First-principles data

crystal	case	functional	remark	result
third transition state in the aqueous cleavage of the Si-Si bond of SiH2-SiH2 in the ring SiH2(SiH2)4 (a cluster model of amorphous silicon) by OH⁻	3 further explicit waters, etchant at 1 mol/L, associative path; at this point: H transfer	ωB97M-V/SMD//B3LYP-D4	-	intrinsic atomic orbital partial charge on the central silicon atom 0.85 e; IAO partial charge of the leaving silicon atom -0.10 e
bixbyite In$_{2}$O$_{3}$	(Ge$_{In}$–Mg$_{In}$) defect complex, charge 0, on the In site with 6 O at 2.18 Å and the In site with 6 O at 2.13 to 2.23 Å, atom: Ge with 6 O at 1.91 to 2.00 Å, part of the defect	HSE06 ΔSCF on r²SCAN geometries	such values missed their lab check	Ge 2p BE shift referenced to the germanium-on-indium defect with charge +1 -0.47 eV